r²SCAN run on GaP (gallium phosphide), complex formed by a vacant Ga site and a S-on-P substitution, charge -2, atom: P with 3 Ga at 2.31 to 2.32 Å, 2.1 Å from the defect finished: net Bader charge on P in the ground state = -0.68 e, change in P Bader charge relative to the perfect crystal = 0.12 e